Relaxed structures from a DFT study of Rh(CH2CHCH2)3 adsorbed on Rh(111) precovered with 5.7 NH per nm²

They can include metastable forms and reference structures, such as a clean host or a free molecule. Learned potentials proposed many of the starting structures, and made any amorphous part.

A slab (C9H24N9Rh101), relaxed in rev-vdW-DF2 with the first 50 atoms held:
143
Lattice="13.4753 0 0 -6.7377 11.67 0 0 0 27.5" pbc="T T F"
Rh 0 1.556 6
Rh 2.695 1.556 6
Rh 5.39 1.556 6
Rh 8.085 1.556 6
Rh 10.78 1.556 6
Rh -1.347 3.89 6
Rh 1.348 3.89 6
Rh 4.043 3.89 6
Rh 6.738 3.89 6
Rh 9.433 3.89 6
Rh -2.695 6.224 6
Rh 0 6.224 6
Rh 2.695 6.224 6
Rh 5.39 6.224 6
Rh 8.085 6.224 6
Rh -4.043 8.558 6
Rh -1.347 8.558 6
Rh 1.348 8.558 6
Rh 4.043 8.558 6
Rh 6.738 8.558 6
Rh -5.39 10.892 6
Rh -2.695 10.892 6
Rh 0 10.892 6
Rh 2.695 10.892 6
Rh 5.39 10.892 6
Rh 1.348 0.778 8.2
Rh 4.043 0.778 8.2
Rh 6.738 0.778 8.2
Rh 9.433 0.778 8.2
Rh 12.128 0.778 8.2
Rh 0 3.112 8.2
Rh 2.695 3.112 8.2
Rh 5.39 3.112 8.2
Rh 8.085 3.112 8.2
Rh 10.78 3.112 8.2
Rh -1.347 5.446 8.2
Rh 1.348 5.446 8.2
Rh 4.043 5.446 8.2
Rh 6.738 5.446 8.2
Rh 9.433 5.446 8.2
Rh -2.695 7.78 8.2
Rh 0 7.78 8.2
Rh 2.695 7.78 8.2
Rh 5.39 7.78 8.2
Rh 8.085 7.78 8.2
Rh -4.043 10.114 8.2
Rh -1.347 10.114 8.2
Rh 1.348 10.114 8.2
Rh 4.043 10.114 8.2
Rh 6.738 10.114 8.2
Rh 9.421 2.342 10.33
Rh 5.392 4.67 10.349
Rh -2.699 9.338 10.344
Rh 5.387 9.34 10.333
Rh 0 0.006 10.371
Rh 2.7 0.016 10.366
Rh 5.399 0.016 10.38
Rh 8.078 0.02 10.388
Rh 10.776 0.011 10.391
Rh -1.342 2.334 10.402
Rh 1.332 2.337 10.377
Rh 4.047 2.346 10.378
Rh 6.739 2.344 10.366
Rh -2.694 4.672 10.369
Rh 0.01 4.664 10.379
Rh 2.68 4.662 10.38
Rh 8.089 4.67 10.395
Rh -1.34 7.009 10.399
Rh 1.344 7.001 10.376
Rh 4.039 6.991 10.387
Rh 6.736 7.002 10.384
Rh 9.432 6.997 10.356
Rh -5.386 9.338 10.36
Rh 0 9.332 10.36
Rh 2.691 9.332 10.354
Rh 2.72 1.542 12.518
Rh 4.117 8.592 12.504
Rh 6.709 8.626 12.511
Rh 5.358 1.577 12.579
Rh 10.777 1.56 12.576
Rh -1.316 3.903 12.571
Rh 4.025 3.893 12.572
Rh 9.46 3.857 12.561
Rh -4.075 8.587 12.554
Rh -1.381 8.621 12.575
Rh -5.374 10.89 12.562
Rh -2.744 10.923 12.589
Rh 2.709 10.874 12.56
Rh 5.401 10.857 12.597
Rh 0.021 1.535 12.681
Rh 8.077 1.561 12.742
Rh 6.748 3.899 12.714
Rh -2.698 6.24 12.687
Rh -0.006 6.23 12.693
Rh 2.678 6.235 12.675
Rh 5.408 6.26 12.724
Rh 8.12 6.264 12.68
Rh 1.389 8.558 12.712
Rh -0.002 10.898 12.743
Rh 1.367 3.821 12.771
H 11.98 0.728 13.521
N 6.609 2.302 13.886
N 9.527 2.372 13.861
N -1.372 5.386 13.879
N 4.018 5.406 13.852
N 6.803 5.481 13.903
N 1.342 7.004 13.909
N -4.021 7.127 13.871
N -1.479 10.125 13.855
N 1.458 10.155 13.89
C 0.272 1.741 14.716
C 1.458 2.568 14.714
H -4.281 9.717 14.704
H 2.449 2.087 14.764
H 3.993 10.5 14.827
H 6.591 2.281 14.914
H 9.518 2.432 14.888
C 1.403 3.976 14.9
H -1.404 5.381 14.908
H 4.064 5.394 14.88
H 6.793 5.476 14.931
H 1.357 6.992 14.938
H -4.02 7.171 14.899
H -1.502 10.083 14.882
H 1.48 10.184 14.918
H -0.594 2.301 15.117
Rh -6.549 11.389 15.147
H 0.461 4.399 15.261
H 2.297 4.494 15.25
H 7.299 8.386 15.501
H 2.97 0.255 15.559
C -4.824 10.056 15.597
C 4.756 10.571 15.606
H 11.308 1.039 15.745
C 7.569 9.298 16.042
H 4.993 9.645 16.129
C -4.571 11.378 16.062
C 11.795 0.153 16.164
C 12.872 0.297 17.082
H 7.172 9.402 17.053
H -4.718 11.633 17.114
H -0.341 1.3 17.427
H 6.359 11.167 17.792
